Computed values

Compound; Symmetry; Case; Method; Remark; Surface formation energy [J/m²]
Co2AgCu; R-3m; (11-20) facet, 3.9 Å thick layer; HSE06; doubtful: it includes the strain energy of another functional's geometry; 1.19
FePtCu2; P4mm; (110) facet, 7.6 Å thick layer; r2SCAN; doubtful: it includes the strain energy of another functional's geometry; 1.94
Au5Ag2; C2/c; (001) facet, 3.7 Å thick layer; r2SCAN; -; 1.08
TaRu2Fe; Fm-3m; (110) facet, 4.3 Å thick layer; vdW-DF2; -; 1.92